First-principles data

compound	symmetry	system	theory	result
intermetallic ScCoCuIn	No. 216	(110) face, 4.4 Å film	N12	density of states within about 0.2 eV of the Fermi level 0.759 states/eV per atom; largest spin moment on one atom 0.007 μB
intermetallic CrZn4	-	slab model of the (110) surface, about 13 Å thick ({210} on the underlying cubic axes)	r2SCAN	density of states within about 0.2 eV of the Fermi level 0.307 states/eV per atom; spin polarisation near the Fermi level -13.39 %
Co3Cu2Al2	R3m	(11-20) surface, 3.9 Å film	N12	density of states within about 0.2 eV of the Fermi level 0.895 states/eV per atom; spin polarisation near the Fermi level -59.91 %; largest spin moment on one atom 1.761 μB
intermetallic VNiGa	No. 107	(110) face, 11.3 Å film	LDA	density of states within about 0.2 eV of the Fermi level 0.913 states/eV per atom
La6RuTe5	C2/m	(010) surface, 13.4 Å film	SCAN+rVV10	density of states within about 0.2 eV of the Fermi level 0.756 states/eV per atom
GeSiC	No. 109	-	r2SCAN+SOC	density of states within about 0.2 eV of the Fermi level 0.093 states/eV per atom
intermetallic Sc3IrRh2Sn3	No. 189	(10-10) face, 19.2 Å film	LDA	density of states within about 0.2 eV of the Fermi level 0.704 states/eV per atom
LuCoH3	Cmcm	-	r2SCAN+rVV10	density of states within about 0.2 eV of the Fermi level 0.180 states/eV per atom
Ni3Al (trinickel aluminide)	No. 59	(001) face, 12.8 Å film	r2SCAN	density of states within about 0.2 eV of the Fermi level 1.172 states/eV per atom
TaW2MoN4 (tantalum tungsten molybdenum nitride)	No. 187	(11-20) face, 4.3 Å film	PBEsol	density of states within about 0.2 eV of the Fermi level 0.518 states/eV per atom
ScGe	-	(001) film, about 10 Å thick, with Zr for the outermost Sc	PBEsol	density of states within about 0.2 eV of the Fermi level 0.508 states/eV per atom
Nb4V2C3	P31m	(10-10) surface, 4.6 Å film	HISS	density of states within about 0.2 eV of the Fermi level 0.626 states/eV per atom